DFT results

At the PBE+D3(BJ) level, B2NP in Cmm2 (at a pressure of 3 GPa) shows an a-axis lattice constant of 2.812 Å, a unit-cell edge length b of 6.581 Å, a cell length c of 5.007 Å, a calculated density of 2.387 g/cc, a mean NN distance of 1.553 Å and a distance from phosphorus to the closest atom in its first coordination shell of 1.768 Å. According to revPBE, InTiO3 in R3c (remark: doubtful: it includes the strain energy of another functional's geometry) has a ΔEf of -1.91 eV per atom. According to DFT-PBE, AlGaCu2Se4 in I-4 (ε_[001] = -1.5%, uniaxial) has a theoretical bandgap of 0.41 eV. Experimentally, unstrained CuAl0.5Ga0.5Se2 (alloy) has a band gap of 2.21 eV (single crystal, 10 K, from A exciton series, wavelength-modulated reflectivity). According to PET-OMat-S (machine-learned potential), Nb2Cr2CN in P4mm has a lowest optical-branch frequency at the BZ center (negative for an imaginary mode) of 145.8 cm-1. According to DFT-PBEsol, HfZrPb2Se6 in Cm (remark: without LO-TO splitting) has a highest phonon wavenumber at q = 0 (without LO–TO splitting) of 285 cm-1. At the PBE+D3(BJ) level, NbW3S4Te4 in Pm shows a DOS near EF (about ±0.4 eV) of 0.370 states/eV per atom. According to DFT-PBE, ordered GaP0.5As0.5 in Cm has a transverse sound velocity vt of the polycrystalline aggregate of 3.162 km/s and a Debye temperature from elastic constants of 370.7 K. At the DFT-PBE level, W2C in Pbcn shows a DOS near EF (about ±0.4 eV) of 0.492 states/eV per atom.